LC-ωPBE predicts that tetragonal MgGa2PbN4 (magnesium gallium lead nitride) (space group No. 121) (in the unit cell of MgGa2SnN4) has a calculated bandgap energy of 6.81 eV. DFT (PBEsol) predicts that cubic intermetallic TaRh2Cu (space group No. 225) has a calculated bandgap energy of 0.00 eV. hybrid DFT (HSE06) gives orthorhombic intermetallic NiCuIn (space group No. 38) a calculated bandgap energy of 0.00 eV. HSE12 gives hexagonal HfV2B6 (hafnium vanadium boride) (space group No. 191) a calculated bandgap energy of 0.00 eV. hybrid DFT (HSE06) gives rhombohedral TaNb2WO6 (tantalum niobium tungsten oxide) (space group No. 146) a calculated bandgap energy of 0.00 eV. hybrid DFT (HSE06) gives KIrS2 (space group P-3m1) a calculated bandgap energy of 2.40 eV. TM gives rock salt ZrN (space group No. 225) ((111) biaxial strain, ε∥ = +3%, ε⊥ = 0) a calculated bandgap energy of 0.00 eV. Experimentally, unstrained ZrN (NaCl type, Fm-3m) has a band gap of 0 eV (a metal, no gap). MS-B86bl predicts that hexagonal Zr6PtSb2 (zirconium platinum antimonide) (space group No. 189) has a calculated bandgap energy of 0.00 eV.